DFT results

[r2SCAN+rVV10] initially clean Rh(100) after adsorption of 7.0 Br atoms per nm², removal of one surface atom as Rh(g), surface unit cell of 1.15 nm² (remark: not checked against measurements; an upper bound; its electronic state is in doubt; r2SCAN+rVV10's magnetism here may be an artefact): lowest-energy removal cost among the sites examined, any ligands taken off the surface = 5.84 eV
[HSE06//r2SCAN+rVV10] H-terminated 4H-SiC(0001) (one H per top Si) with 12.2 H per nm² replaced by I, removal of one surface atom as CI4(g), surface unit cell of 0.98 nm² (remark: not checked against measurements; a rebuilt layer, which a real surface needn't reach; an upper bound; on the hexagonally stacked one of this polytype's two terraces): lowest-energy removal cost among the sites examined, any ligands taken off the surface = 2.95 eV
[r2SCAN+rVV10] diamond(100)-(2×1), with one H on each dimer atom, after adsorbing 4.0 HF per nm², removal of one surface atom as CH2(g), 1.01 nm² cell (remark: not checked against measurements; a rebuilt layer, which a real surface needn't reach; an upper bound): lowest-energy removal cost among the sites examined, any ligands taken off the surface = 6.00 eV
[RPBE//r2SCAN+rVV10] initially clean Au(111) after adsorption of 13.7 Cl atoms per nm², removal of one surface atom as AuCl3(g), surface unit cell of 0.87 nm² (remark: not checked against measurements; a rebuilt layer, which a real surface needn't reach; an upper bound): lowest-energy removal cost among the sites examined, any ligands taken off the surface = 0.32 eV